First-principles data

When SrCuAs2 (strontium copper arsenide) (Cmcm, orthorhombic) is calculated with r²SCAN, the elastic constant (C44) is 29.2 GPa, the elastic constant (C55) is 15.4 GPa and the elastic constant (C66) is 45.6 GPa. We ran r²SCAN shifted to the HSE06 gap + SOC on Sr2NpO5(OH) (P1, triclinic) and found that its onset of direct absorption at 1 per μm is 2.79 eV, its theoretical onset above band gap is 0.04 eV, its onset of direct absorption at 10 per μm is 4.03 eV, its direct absorption at 589 nm is 0.00 per μm and its efficiency of an ideal solar cell 0.5 μm thick by direct absorption is 6.3 %. When La2Pt2In intermetallic (P4/mbm, tetragonal) is calculated with r²SCAN, the reflectance (450 nm) is 43 %, the reflectance (550 nm) is 46 %, the reflectance (633 nm) is 48 % and the reflectance (650 nm) is 48 %. We ran r²SCAN on CuHgH2F6 (P2_1/c, monoclinic) and found that its volume is 12.1 Å³/atom. When BaVO3 (Pm-3m) is calculated with r²SCAN+U, the unscreened plasma energy of free electrons is 3.10 eV, the lowest plasmon is 1.24 eV, the width of clear window above plasmon is 0.97 eV, the sunlight absorbed by an opaque piece is 69 %, the daylight through a 10 nm film is 76 % and the mean interband ε2 from 800 to 2500 nm is 0.08. We ran r²SCAN on Sr2Tc2Ge2N (C2/m, monoclinic) and found that its nearest neighbours (Tc–N) is 1.89 Å, its nearest neighbours (Tc–Ge) is 2.48 Å and its nearest neighbours (Sr–N) is 2.83 Å. When K3CeCu2Cl9 (potassium cerium copper chloride) (C2/m, monoclinic) is calculated with HSE06, the theoretical gap of one spin is 4.49 eV. We ran r²SCAN+rVV10 on Bi8Se3 (R-3m) and found that its colour CIELAB (L*) is 82, its colour CIELAB (a*) is -1, its colour CIELAB (b*) is -5 and its colour CIELAB (C*) is 5.